{"compound": "near-interface carbon interstitial in SiO₂/4H-SiC(11̄00)", "system": "at a depth of 5.1 Å in amorphous SiO₂ from interface 2, first shell of 1 O + 1 Si for defect charge +2 and 1 O + 2 Si for -2", "method": "HISS", "remark": "one site in one model; one charge is only metastable; includes a wider rearrangement of the stack; its depth differs with its charge; the same calculation in HSE06 missed its lab check", "trap energy E_T − E_V for the 0/-1 transition, with E_V of 4H-SiC [eV]": 4.02, "trap energy E_T − E_V for the -1/-2 transition, with E_V of 4H-SiC [eV]": 5.12}